Within vdW-DF2, Li2AgAuP4 (P1) is found to have a cell volume per atom of 20.0 Å³/atom.
PtPdGe2 (Pmn21) ((001) in-plane biaxial strain of +0.75%) was studied in r²SCAN, where its cell volume per atom equals 16.4 Å³/atom.